First-principles data

Crystal & Symmetry & Case & Functional & Maximum local spin moment [μ_B] & Maximum absolute site-resolved orbital moment m$_{orb}$ [μ_B] \\
\hline
Na2IrF6 & P-31m & at 10 GPa & PBEsol+SOC & 0.215 & 0.353 \\